Compound, Symmetry, System, Functional, Remark, Surface energy per unit area [J m-2]
monoclinic NiVGe, P2_1/m, "(001) face, 13.4 Å thick film", TM, doubtful: it includes the strain energy of another functional's geometry, 3.0
rhombohedral Hg2CdMgTe4, R3m, "(11-20) face, 9.2 Å thick film", r2SCAN+SOC, doubtful: it includes the strain energy of another functional's geometry, 0.2
rhombohedral HgBeS2, R3m, "(11-20) face, 3.7 Å thick film", r2SCAN+D4, -, 0.2
trigonal ZnVSrF6, P312, "(11-20) face, 10.8 Å thick film", vdW-DF-cx, doubtful: it includes the strain energy of another functional's geometry, 0.8
rhombohedral AlFe4VSi2, R-3m, "(11-20) face, 5.9 Å thick film", r2SCAN, -, 2.9
tetragonal Ga2CuLaMg, I-4m2, "(100) face, 4.3 Å thick film", WC, doubtful: it includes the strain energy of another functional's geometry, 1.2
orthorhombic Ni4CoFe, Pmm2, "(110) face, 4.0 Å thick film", PBEsol, -, 2.4
rhombohedral CuNiF6, R-3, "(11-20) face, 7.3 Å thick film", r2SCAN+rVV10, doubtful: it includes the strain energy of another functional's geometry, 0.9
LaAuSn, P63mc, "(11-20) surface, 9.5 Å film", HSE06, doubtful: it includes the strain energy of another functional's geometry, 1.1
orthorhombic NiTi2, Cmcm, "(110) face, 8.5 Å thick film", MEAM (force field), -, 2.5
orthorhombic Cu2LiKBr4, I222, "(001) face, 12.5 Å thick film", HSE06, -, 0.1
rhombohedral TiSrO3, R-3, "(11-20) face, 5.4 Å thick film", rigid-ion Morse (force field), -, 1.0
rhombohedral EuCsS2, R-3m, "(11-20) face, 4.1 Å thick film", MACE-MPA-0 (machine-learned potential), -, 0.4
hexagonal InPd3, P6_3/mmc, "(0001) face, 20.4 Å thick film", WC, doubtful: it includes the strain energy of another functional's geometry, 1.4
tetragonal Mo5W2, I4/mmm, "(001) face, 11.0 Å thick film", vdW-DF3-opt1, doubtful: it includes the strain energy of another functional's geometry, 3.6
LiTlZnSe2, C2/m, "(110) surface, 11.6 Å film", HSE06, -, 0.4
Co2ZnAl3, P4/mmm, "(101) surface, 10.9 Å film", PET-OMat-S (machine-learned potential), -, 1.7
tetragonal Sn4Co, I4_1/acd, "(110) face, 8.7 Å thick film", PBEsol, -, 0.8
orthorhombic AlInBP3, Pmn2_1, "(100) face, 11.1 Å thick film", PBEsol, -, 0.6
tetragonal VZnAgO4, I-4, "(100) face, 7.6 Å thick film", HISS, doubtful: it includes the strain energy of another functional's geometry, 0.5
orthorhombic MgTe, Pmmn, "(010) face, 7.0 Å thick film", LDA, doubtful: it includes the strain energy of another functional's geometry, 0.3
monoclinic Sn2CuAs3, Cc, "(010) face, 18.7 Å thick film", PBEsol, -, 0.7
CaScSe2, P4/nmm, "(100) surface, 9.9 Å film", vdW-DF-cx, doubtful: it includes the strain energy of another functional's geometry, 1.0
Zr4NbZn5, P4/mmm, "(110) surface, 4.8 Å film", r2SCAN+SOC, doubtful: it includes the strain energy of another functional's geometry, 1.8